Computed values

Experimentally, GaP (zincblende, F-43m) has a density of 4.13 g/cm³ (300 K) and a cohesive energy of 3.65 eV per atom. According to DFT-r2SCAN, wurtzite GaP (P6₃mc, #186) has a density of 4.13 g/cm³, an energy above competing phases of 10 meV/atom and a cohesive energy of 3.63 eV/atom. According to DFT-r2SCAN, Cs₂(O₂)(OH)·H₂O (P1, #1) has a density of 3.64 g/cm³, an energy above competing phases of 36 meV/atom and a cohesive energy of 3.34 eV/atom. According to DFT-r2SCAN, Li₃Cu₅S₅ (lithium copper sulfide) (P3m1, #156) has a density of 4.13 g/cm³, a cohesive energy of 3.66 eV/atom and a states at Fermi level of 0.363 per eV per atom. According to DFT-r2SCAN, BaThOs₄P₄ (barium thorium osmium phosphide) (P4/mmm, #123) has a density of 11.11 g/cm³, a cohesive energy of 6.18 eV/atom and a states at Fermi level of 0.67 per eV per atom. At the DFT-PBE level, B2 TmMg shows a density of 6.07 g/cm³, an energy above competing phases of -6 meV/atom and a states at Fermi level of 1.28 per eV per atom. According to DFT-PBE, cubic Laves phase HoPt₂ has a density of 16.34 g/cm³, an energy above competing phases of 21 meV/atom and a states at Fermi level of 0.56 per eV per atom. At the DFT-r2SCAN level, ZnMn₂O₃ (zinc manganese oxide) (Cc, #9) shows a density of 4.92 g/cm³ and a cohesive energy of 4.54 eV/atom. At the r2SCAN+rVV10 level, TiNb₃C₂ (titanium niobium carbide) (Pm, #6) shows a density of 7.08 g/cm³, a cohesive energy of 7.41 eV/atom and a states at Fermi level of 0.30 per eV per atom. Measurements on AlPO4 (trigonal, P3121) find a density of 2.566 g/cm³ (293 K). According to DFT-r2SCAN, AlPO4 (P21) has a density of 2.20 g/cm³, an energy above competing phases of 10 meV/atom and a cohesive energy of 5.91 eV/atom. At the DFT-r2SCAN level, NaSrFeF6 (P212121) shows a density of 3.61 g/cm³, an energy above competing phases of 2 meV/atom and a cohesive energy of 4.69 eV/atom. At the DFT-PBE level, CrCo₂B₄ (chromium cobalt boride) (Immm, #71) shows a density of 6.60 g/cm³, an energy above competing phases of 5 meV/atom, a cohesive energy of 6.00 eV/atom and a states at Fermi level of 0.42 per eV per atom. At the DFT-r2SCAN level, Be₃ReN₄ (beryllium rhenium nitride) (I4̄2m, #121) shows a density of 6.29 g/cm³. According to DFT-r2SCAN, Ni₅Sb (nickel antimonide) (C2/m, #12) has a density of 9.69 g/cm³, an energy above competing phases of 52 meV/atom, a cohesive energy of 4.33 eV/atom and a states at Fermi level of 0.82 per eV per atom. When Gd2CdSe4 (Th3P4 type, I-43d) is measured, the density is 7.1 g/cm³ (X-ray density). At the DFT-r2SCAN level, Gd₂CdSe₄ (gadolinium cadmium selenide) (I4̄2d, #122) shows a density of 6.15 g/cm³, an energy above competing phases of 45 meV/atom and a cohesive energy of 4.45 eV/atom. At the r2SCAN+rVV10 level, CsAuCl₃ (cesium gold chloride) (P4/mbm, #127) (spin-restricted) shows a density of 4.34 g/cm³ and a cohesive energy of 2.94 eV/atom. In experiments on Ga2S3 (Cc), the cohesive energy is 3.92 eV per atom (heats of formation). In experiments on Ga2S3 (β), the density is 3.63 g/cm³ (300 K). At the DFT-r2SCAN level, Ga₂S₃ (gallium sulfide) (Cmc2₁, #36) shows a density of 3.77 g/cm³ and a cohesive energy of 3.65 eV/atom.